{"compound": "orthorhombic Ag₃GeS₄", "space_group": "Pmn2₁", "system": "ε_[001] = +2%, uniaxial", "method": "MS2", "calculated band gap [eV]": 0.00}